First-principles data

According to optB88-vdW//rev-vdW-DF2, the reaction Mo((CH3)3CN)2(N(CH3)2)2* → Mo((CH3)3CN)2(CH3NCH2)(N(CH3)2)* + H* on Mo(321) precovered with 1.8 (CH3)3CN per nm² (slab cell with a surface area of 1.67 nm²) (remark: the same calculation in rev-vdW-DF2 missed its lab check on clean surfaces' barriers; it may split as it lands) has a barrier height from the adsorbed reactant to the transition state of 0.80 eV. According to r2SCAN+rVV10//rev-vdW-DF2, the reaction CH3CH(CH3)OH* → CH3C(CH3)OH* + H* on Ru(0001) precovered with 1.3 cod per nm² (1.59 nm² cell, cod: 1,5-cyclooctadiene) (remark: the same calculation in rev-vdW-DF2 missed its lab check on clean surfaces' barriers) has a barrier height from the adsorbed reactant to the transition state of 0.82 eV. According to optB88-vdW//rev-vdW-DF2, the dissociation of adsorbed CH$_{4}$ into adsorbed CH$_{3}$ and H on the Si/Ti-terminated Ti$_{5}$Si$_{3}$(0001) surface (remark: the same calculation in rev-vdW-DF2 missed its lab check; the program warned about an electronic state) has a barrier height from the adsorbed reactant to the transition state of 0.50 eV and a transition-state level on the energy profile, with the gas-phase reactant as zero of 0.26 eV. According to r2SCAN+rVV10//rev-vdW-DF2, the reaction Hf(NH3)F3* → Hf(NH2)(HF)F2* on Hf/N-terminated HfN(100) (remark: the same calculation in rev-vdW-DF2 missed its lab check) has a barrier height from the adsorbed reactant to the transition state of 1.74 eV. At the optB88-vdW//rev-vdW-DF2 level, the reaction Al(N(CH3)2)2* → Al(N(CH3)2)* + N(CH3)2* on Al/Rh-terminated RhAl(110) precovered with 11.9 Al per nm² (slab cell with a surface area of 1.01 nm²) (remark: the same calculation in rev-vdW-DF2 missed its lab check on clean surfaces' barriers) shows a barrier height from the adsorbed reactant to the transition state of 0.87 eV, a reverse E$_{a}$ relative to isolated adsorbed products of 1.02 eV and a change in transition-state energy from the clean surface, with both energies relative to the gas of 0.43 eV. According to rev-vdW-DF2, the reaction Cu(P(CH3)3)(acac)* → Cu(acac)* + P(CH3)3* on Al-terminated θ-CuAl2(001) precovered with 15.9 Al per nm² (1.83 nm² cell, acac: acetylacetonate) (remark: this method missed its lab check on clean surfaces' barriers; an adsorbed state may be short-lived) has a barrier height from the adsorbed reactant to the transition state of 0.38 eV. According to optB88-vdW//rev-vdW-DF2, the reaction Pt(CH2CHCH2)2* → Pt(CH2CHCH2)* + CH2CHCH2* on Si-terminated PtSi(011) (axes b < a < c) precovered with 2.5 H per nm² (slab cell with a surface area of 1.58 nm²) (remark: the same calculation in rev-vdW-DF2 missed its lab check on clean surfaces' barriers; the saddle is mainly another motion than the bond's breaking) has a barrier height from the adsorbed reactant to the transition state of 0.34 eV, a transition-state level on the energy profile, with the gas-phase reactant as zero of -3.45 eV and a change in transition-state energy from the clean surface, with both energies relative to the gas of -0.03 eV. At the RPBE//rev-vdW-DF2 level, the reaction AlH2(EtCp)* → AlH(EtCp)* + H* on Al-terminated NiAl(100) (remark: an adsorbate's ring lies on the surface, and has nearly left its metal) shows a barrier height from the adsorbed reactant to the transition state of 0.68 eV. According to r2SCAN+rVV10//rev-vdW-DF2, the reaction Rh(acac)(cod)* → Rh(cyclo[CH2CH2CHCHCH2CHCHCH])(acac)* + H* on Rh(211) precovered with 4.5 Si per nm² (1.78 nm² cell, acac: acetylacetonate, cod: 1,5-cyclooctadiene) (remark: the same calculation in rev-vdW-DF2 missed its lab check on clean surfaces' barriers; the slab's lower magnetic state isn't used) has a barrier height from the adsorbed reactant to the transition state of 1.01 eV and a transition-state level on the energy profile, with the gas-phase reactant as zero of -3.01 eV. According to rev-vdW-DF2, the reaction SiH3CH3* → CH3* + SiH3* on Si-terminated Mo3Si(110) precovered with 7.4 CH3 per nm² (slab cell with a surface area of 1.35 nm²) (remark: this method missed its lab check on clean surfaces' barriers; the layer rearranges into a higher form than its reference, and a lower one may exist; the layer has a lower arrangement that the search missed) has a barrier height from the adsorbed reactant to the transition state of 0.87 eV. According to rev-vdW-DF2, SiH$_{3}$SiHSiH$_{3}$* → SiH$_{3}$SiH* + SiH$_{3}$* on HfSi(210) (Si-term., b < c < a) (remark: this method missed its lab check) has a barrier height from the adsorbed reactant to the transition state of 0.47 eV. At the optB88-vdW//rev-vdW-DF2 level, the surface reaction CCO_ads → CO_ads + C$_{ads}$ at the Al/Ru-terminated (110) surface of RuAl (remark: the same calculation in rev-vdW-DF2 missed its lab check) shows a barrier height from the adsorbed reactant to the transition state of 0.49 eV. At the r2SCAN+rVV10//rev-vdW-DF2 level, Ir(hfac)(CO)$_{2}$* → Ir(hfac)(CO)* + CO* on Ir(211) + 2.2 Si/nm² (1.82 nm² cell, hfac: hexafluoroacetylacetonate) (remark: the same calculation in rev-vdW-DF2 missed its lab check on clean surfaces' barriers; the top lies below the separated reactants or products) shows a barrier height from the adsorbed reactant to the transition state of -0.07 eV and a transition-state level on the energy profile, with the gas-phase reactant as zero of -4.24 eV. At the optB88-vdW//rev-vdW-DF2 level, CHNH$_{2}$* → CNH$_{2}$* + H* on the Al-terminated Ni$_{2}$Al$_{3}$(10$\bar{1}$1) surface (remark: the same calculation in rev-vdW-DF2 missed its lab check) shows a barrier height from the adsorbed reactant to the transition state of 1.52 eV. At the optB88-vdW//rev-vdW-DF2 level, the reaction Co(tmeda)Cl2* → Co(CH3N(CH2)CH2CH2N(CH3)CH3)Cl2* + H* on Co/Si-terminated CoSi(100) precovered with 10.2 H per nm² (1.56 nm² cell, tmeda: tetramethylethylenediamine) (remark: the same calculation in rev-vdW-DF2 missed its lab check on clean surfaces' barriers) shows a barrier height from the adsorbed reactant to the transition state of 1.85 eV and a transition-state level on the energy profile, with the gas-phase reactant as zero of 0.49 eV. According to r2SCAN+rVV10//rev-vdW-DF2, H loss from SiH$_{3}$N(CH$_{3}$)$_{2}$* to give SiH$_{2}$N(CH$_{3}$)$_{2}$* and H* on the Si-terminated (112) facet of tetragonal-phase MoSi$_{2}$ already carrying 8.1 Cl adatoms per nm² (slab cell with a surface area of 1.24 nm²) (remark: the same calculation in rev-vdW-DF2 missed its lab check on clean surfaces' barriers; the surface itself rearranges; the layer has a lower arrangement that the search missed; the saddle has no imaginary mode on a rigid slab; may include a further rebuilding of the surface) has a barrier height from the adsorbed reactant to the transition state of 1.65 eV. At the rev-vdW-DF2 level, the reaction Si3H8* → SiH3SiH2SiH2* + H* on Si-terminated IrSi(011) (axes b < a < c) precovered with 2.5 CH2CHCH2 per nm² (slab cell with a surface area of 1.57 nm²) (remark: this method missed its lab check on clean surfaces' barriers; it may split as it lands; the saddle has no imaginary mode on a rigid slab; the layer rearranges into a higher form than its reference, and a lower one may exist; the saddle is mainly another motion than the bond's breaking) shows a barrier height from the adsorbed reactant to the transition state of 0.53 eV. At the r2SCAN+rVV10//rev-vdW-DF2 level, the reaction SiH$_{3}$CH$_{3}$* → SiH$_{2}$CH$_{3}$* + H* on Si-terminated CoSi$_{2}$(111) precovered with 4.0 (Cp) per nm² (slab cell with a surface area of 1.49 nm²) (remark: the same calculation in rev-vdW-DF2 missed its lab check on clean surfaces' barriers; the layer has a lower arrangement that the search missed; the barrier may be too high, as the path starts above the reactants' lowest state; the saddle is mainly another motion than the bond's breaking) shows a barrier height from the adsorbed reactant to the transition state of 1.25 eV and a transition-state level on the energy profile, with the gas-phase reactant as zero of 0.89 eV. According to r2SCAN+rVV10//rev-vdW-DF2, the reaction Cu(C2H5)* → Cu* + C2H5* on Al/Cu-terminated η2-CuAl(001) (axes b < c < a) (remark: the same calculation in rev-vdW-DF2 missed its lab check) has a barrier height from the adsorbed reactant to the transition state of 0.78 eV. According to rev-vdW-DF2, the reaction NiCp(NO)* → Ni(cyclo[CCHCHCHCH])(NO)* + H* on Ni/Si-terminated NiSi(111) precovered with 2.6 Si per nm² (1.16 nm² cell) (remark: this method missed its lab check on clean surfaces' barriers; an adsorbed state may be short-lived) has a barrier height from the adsorbed reactant to the transition state of 1.30 eV. According to r2SCAN+rVV10//rev-vdW-DF2, SiF$_{2}$I* → SiF$_{2}$* + I* on the Si-terminated Mo$_{5}$Si$_{3}$(110) surface (remark: the same calculation in rev-vdW-DF2 missed its lab check) has a barrier height from the adsorbed reactant to the transition state of 0.24 eV. According to RPBE//rev-vdW-DF2, the reaction TiCpCl3* → Ti(cyclo[CCHCHCHCH])Cl3* + H* on Al-terminated γ-TiAl(110) precovered with 7.3 CH3 per nm² (slab cell with a surface area of 1.37 nm²) (remark: the surface itself rearranges; may include the slab's own magnetism; the layer rearranges into a lower form than its reference; the barrier may be too high, as the path starts above the reactants' lowest state; counts from the reactant's rearranged layer; the top may be too high, as its layer is in a higher form than the reactant's; a lower path, on which other bonds change too, may exist; the reactant is unbound in this method, so this means little) has a barrier height from the adsorbed reactant to the transition state of 3.37 eV. According to optB88-vdW//rev-vdW-DF2, the reaction TiCpCl3* → TiCpCl2* + Cl* on Si/Ti-terminated C54-TiSi2(131) (axes a < b < c) (remark: the same calculation in rev-vdW-DF2 missed its lab check; the barrier may be too low, as DFT didn't follow the whole path; it probably has a faster way to split) has a barrier height from the adsorbed reactant to the transition state of 0.03 eV and a transition-state level on the energy profile, with the gas-phase reactant as zero of -2.83 eV. According to RPBE//rev-vdW-DF2, SiH$_{2}$I$_{2}$(ads) → SiH$_{2}$I(ads) + I(ads) on tetragonal WSi$_{2}$(112) (Si termination, Si precoverage 14.5 nm⁻²) (slab cell with a surface area of 1.24 nm²) (remark: the surface itself rearranges; the layer rearranges into a lower form than its reference; an adsorbed state may be short-lived; the barrier may be far too high, as the path may not begin at the reactant's lowest pose; the search may have missed a lower arrangement of the layer; the reactant is unbound in this method, so this means little) has a barrier height from the adsorbed reactant to the transition state of 0.28 eV.